Formula  Symmetry  System  Method  Remark  Result
Ca$_{2}$Rh$_{2}$In$_{7}$Sn  Pmm2, #25  middle pair  optB88-vdW  -  density of states N(E) averaged over approximately E$_{F}$ ± 0.4 eV 0.300 states/eV per atom
IrAl$_{3}$  P6$_{3}$/mmc, #194  In dopant on an Al site (3-fold site), 16.7% In  r2SCAN  -  density of states N(E) averaged over approximately E$_{F}$ ± 0.4 eV 0.216 states/eV per atom
Y2Zn2In  P4/mbm  Lu substituting for Y, 1 in 12  r2SCAN+D3(BJ)  -  density of states N(E) averaged over approximately E$_{F}$ ± 0.4 eV 0.652 states/eV per atom
Ru$_{2}$RhAl$_{3}$  P4/mmm, #123  -  LDA  -  density of states N(E) averaged over approximately E$_{F}$ ± 0.4 eV 0.575 states/eV per atom
CrAl$_{8}$  I4/mmm, #139  -  LDA  -  density of states N(E) averaged over approximately E$_{F}$ ± 0.4 eV 0.540 states/eV per atom; spin polarisation in the vicinity of the Fermi level -2.57 %; largest on-site spin moment 2.284 μB
Y$_{3}$AgGa$_{12}$  P4/mmm, #123  neutral Ag antisite on the Y site (site 2 of 2), 32-atom cell  r2SCAN+SOC  -  density of states N(E) averaged over approximately E$_{F}$ ± 0.4 eV 0.346 states/eV per atom
Pt2Ni2GeSi  P4mm  -  r2SCAN+rVV10  -  density of states N(E) averaged over approximately E$_{F}$ ± 0.4 eV 0.184 states/eV per atom
Pd$_{7}$InSb$_{2}$As$_{2}$  C2/m, #12  neutral missing Pd atom (6-fold site), 48-atom cell  HISS  -  density of states N(E) averaged over approximately E$_{F}$ ± 0.4 eV 0.250 states/eV per atom
ScZr4N4  I4/m  C substituting for N, 1 in 16  r2SCAN  -  density of states N(E) averaged over approximately E$_{F}$ ± 0.4 eV 0.344 states/eV per atom
AgCuAl$_{6}$  Fm$\bar{3}$m, #225  neutral missing Cu atom, 32-atom cell  PBEsol  doubtful  density of states N(E) averaged over approximately E$_{F}$ ± 0.4 eV 0.391 states/eV per atom
W$_{7}$Mo  Im$\bar{3}$m, #229  -  optB88-vdW  -  density of states N(E) averaged over approximately E$_{F}$ ± 0.4 eV 0.514 states/eV per atom
PtCu$_{6}$  R$\bar{3}$m, #166  neutral missing Pt atom, 28-atom cell  PBEsol  -  density of states N(E) averaged over approximately E$_{F}$ ± 0.4 eV 0.320 states/eV per atom
Sc$_{3}$TlB  Pm$\bar{3}$m, #221  -  HSE06  -  density of states N(E) averaged over approximately E$_{F}$ ± 0.4 eV 0.640 states/eV per atom
CrCu$_{3}$Se$_{4}$  P$\bar{4}$3m, #215  -  r2SCAN+rVV10  -  density of states N(E) averaged over approximately E$_{F}$ ± 0.4 eV 0.396 states/eV per atom; spin polarisation in the vicinity of the Fermi level 56.57 %; largest on-site spin moment 1.840 μB
HfTi4NbN6  P3m1  Sn substituting for Ti (site 1 of 4), 1 in 16  HSE06  -  density of states N(E) averaged over approximately E$_{F}$ ± 0.4 eV 0.334 states/eV per atom
Zr$_{3}$Nb$_{2}$Sn$_{3}$  P6$_{3}$/mcm, #193  -  HSE06  -  density of states N(E) averaged over approximately E$_{F}$ ± 0.4 eV 0.514 states/eV per atom
Cu$_{4}$In$_{3}$Sn  Pmm2, #25  neutral In antisite on the Sn site, 32-atom cell  MS-PBEl  -  density of states N(E) averaged over approximately E$_{F}$ ± 0.4 eV 0.308 states/eV per atom
TiAl3-type Pd3In  I4/mmm  Au substituting for Pd (site 1 of 2), 1 in 24  HSE06  -  density of states N(E) averaged over approximately E$_{F}$ ± 0.4 eV 0.268 states/eV per atom
W2TiMoTe8  P3m1  -  rVV10  -  density of states N(E) averaged over approximately E$_{F}$ ± 0.4 eV 0.314 states/eV per atom
Pd$_{4}$Au$_{3}$Al  I4/mmm, #139  neutral missing Au atom (next to 4 Au and 8 Pd), 32-atom cell  HSE06  -  density of states N(E) averaged over approximately E$_{F}$ ± 0.4 eV 0.201 states/eV per atom
Sr2Pd4CuSi3  P-4m2  -  PBEsol  -  density of states N(E) averaged over approximately E$_{F}$ ± 0.4 eV 0.517 states/eV per atom
CaYPt$_{2}$  P4/mmm, #123  neutral Pt antisite on the Y site, 32-atom cell  r2SCAN  -  density of states N(E) averaged over approximately E$_{F}$ ± 0.4 eV 0.363 states/eV per atom
Ti$_{4}$CoRu$_{5}$Ir$_{2}$Al$_{4}$  I4mm, #107  close pair  r2SCAN+SOC  -  density of states N(E) averaged over approximately E$_{F}$ ± 0.4 eV 0.247 states/eV per atom
La$_{4}$Te$_{7}$  Cmm2, #35  Se dopant on a Te site (5-fold site), 1 in 21  r2SCAN  -  density of states N(E) averaged over approximately E$_{F}$ ± 0.4 eV 0.149 states/eV per atom
Ti$_{5}$V$_{3}$Al$_{2}$N$_{6}$  P3m1, #156  Mn dopant on a vanadium site (site 1 of 3), 16.7% Mn  r2SCAN+rVV10  doubtful: the cells may be in different spin or electronic states, so their differences needn't come from the stated change  density of states N(E) averaged over approximately E$_{F}$ ± 0.4 eV 0.458 states/eV per atom
MgRhIn2  Cmcm  neutral N interstitial, 24-atom cell  HSE06  -  density of states N(E) averaged over approximately E$_{F}$ ± 0.4 eV 0.295 states/eV per atom
Ni$_{3}$InC  R$\bar{3}$m, #166  -  rev-vdW-DF2  -  density of states N(E) averaged over approximately E$_{F}$ ± 0.4 eV 0.509 states/eV per atom
Mg2Y  I41/amd  Lu substituting for Y, 1 in 8  r2SCAN+SOC  -  density of states N(E) averaged over approximately E$_{F}$ ± 0.4 eV 0.828 states/eV per atom
Nb$_{2}$MoAl$_{9}$  C2/m, #12  neutral Nb antisite on the Al site (site 3 of 5), 36-atom cell  r2SCAN  -  density of states N(E) averaged over approximately E$_{F}$ ± 0.4 eV 0.326 states/eV per atom; spin polarisation in the vicinity of the Fermi level 5.90 %; total spin magnetic moment of the cell 1.55 μB; largest on-site spin moment 0.503 μB
Hf3Ti2C2N3  R-3m  neutral C vacancy, 40-atom cell  PBEsol  -  density of states N(E) averaged over approximately E$_{F}$ ± 0.4 eV 0.315 states/eV per atom
Ti$_{3}$NTe  Cmcm, #63  Zr dopant on a Ti site (site 2 of 2), 1 in 18  r2SCAN  -  density of states N(E) averaged over approximately E$_{F}$ ± 0.4 eV 0.677 states/eV per atom
Li$_{8}$Pb$_{3}$  C2/m, #12  -  PBEsol  -  density of states N(E) averaged over approximately E$_{F}$ ± 0.4 eV 0.235 states/eV per atom